DFT results

Task: estimate the PBEsol result for PbFCl [Pmmn] (under -2% of biaxial strain in the (100) plane).
Answer: cell parameter a 3.987 angstrom, lattice parameter b 4.157 angstrom and c lattice constant 7.050 angstrom